Computed values

crystal	system	theory	scissile I–C bond length in the transition structure [angstrom]
AlN(101̄0) (clean surface)	etch step CF3I(g) → CF2 (on 1 Al) + F (on 1 Al) + I (on 1 Al), where the CF2 is held only through its F, with no bond from its C to the surface (CF3I breaking its C-I bond), 0.93 nm² slab model	r²SCAN+rVV10	2.36